{"compound": "tetragonal Pr₈RhV₄O₃₂As₃", "space_group": "I4̄2m, tetragonal", "method": "DFT (r2SCAN)", "volume [Å³ per atom]": 14.8}
{"compound": "triclinic Bi₃Sb₃F₂₂", "space_group": "P1, triclinic", "method": "HSEsol", "calculated band gap [eV]": 5.28}
{"compound": "orthorhombic WLaB₄", "space_group": "Pbam, orthorhombic", "method": "DFT (r2SCAN)", "shear modulus [GPa]": 177, "Young's modulus [GPa]": 411}
{"compound": "monoclinic Al₇ScO₁₂", "space_group": "Pc, monoclinic", "method": "hybrid DFT (HSE06)", "calculated band gap [eV]": 7.21}
{"compound": "trigonal SnSb₂I₂", "space_group": "P3̄m1, trigonal", "method": "DD-r2SCANH with spin-orbit coupling", "calculated band gap [eV]": 0.91}
{"compound": "hexagonal SnCoZr", "space_group": "P6̄2m, hexagonal", "method": "DFT (r2SCAN)", "formation energy [eV per atom]": -0.44}
{"compound": "LaRhZnSi2", "space_group": "I-4m2", "method": "DFT (r2SCAN)", "shear modulus [GPa]": 62, "Young's modulus [GPa]": 160}
{"compound": "trigonal Bi₄SrTe₄", "space_group": "P3̄m1, trigonal", "method": "r2SCAN+rVV10", "formation energy [eV per atom]": -0.57}
{"compound": "monoclinic Ta₃BiTe₅", "space_group": "Cm, monoclinic", "method": "r2SCAN+D4", "calculated band gap [eV]": 0.00}
{"compound": "hexagonal GaCu₆Ge", "space_group": "P6̄m2, hexagonal", "method": "RPBE", "adsorption energy of H by RPBE [eV]": -0.10, "adsorption energy of S by RPBE [eV]": -0.79, "adsorption energy of H less that of S by RPBE [eV]": 0.69}
{"compound": "triclinic OsTi₈Si₁₅O₄₈", "space_group": "P1, triclinic", "method": "r2SCANh", "calculated band gap [eV]": 2.04}
{"compound": "TaNi5TeSe", "space_group": "Cmmm", "method": "r2SCAN+rVV10", "net magnetic moment [μB per atom]": 0.00}